DFT results

compound	symmetry	functional	bulk modulus B [GPa]
N₆Pt₁₅Rh₄Ti₁₃	Pm3̄m	PBEsol	259
chalcopyrite As₂BeSn	-	r2SCAN	68
Au₃NiPb₄Y₄	P4̄3m	r2SCAN	81
Ba8Zr3Sb4O24	Cmmm	r2SCAN	134
MgO₉Sr₃Ta₂	P2₁/c	r2SCAN	153
Ca₂Hg₅In	Amm2	r²SCAN+rVV10	49
GeSe₂SiZr₂	P4̄m2	PBEsol	120
ZnPtO2	P42/mmc	r2SCAN	179
CaHf15O31	P1	r2SCAN	187
KLa₇Pt₂Rh₂Te₆	P3̄m1	r²SCAN+D4	58
cubic double perovskite Ba₂NbO₆Y	-	PBEsol	148
AlLa₃S₆SeZn	P6₃	r²SCAN+rVV10	62
K4CaF6	R-3c	r2SCAN	32
BaNi3Co2O10	C2/m	r²SCAN+U+rVV10	92
Na6LiAl3Ge2O12	Pc	r2SCAN	75
Co₇Ga₁₆Sc	C2/m	r2SCAN	110
Be₃₁C₁₆Zn	I4̄3m	r2SCAN	204
Ba₂CdPSb	Cmc2₁	r²SCAN+rVV10	32
CsLi2TlSiO4	Ima2	r²SCAN+rVV10	56
Os₂ScV	Fm3̄m	r2SCAN	242
MgSc2SiO6	P21/c	r2SCAN	206
Ca₄Mg₂S₃Sb₂	P3̄m1	r²SCAN+rVV10	52
Cs₂Cu₂O₄Sn	C2/c	r2SCAN	21
beta-AlLi₅O₄	-	r2SCAN	87
Li₁₃N₁₂Zn₁₁	P1	PBEsol	121
Ba2Y2Sc6In2Al2O3	I4/mmm	r2SCAN	49
Cd₈Hg₂LiMoS₁₂	P1	r²SCAN+rVV10	55
LiAlCr3VO8	R3m	r²SCAN+U	176
Nd2MgSiO6	R-3	r2SCAN	187
MnO₁₄Ru₃Tl₄	R3̄m	r2SCAN	172
CdIn2O4	Pnma	LDA	163
Ag₂S₂SeSi	Cmc2₁	r2SCAN	56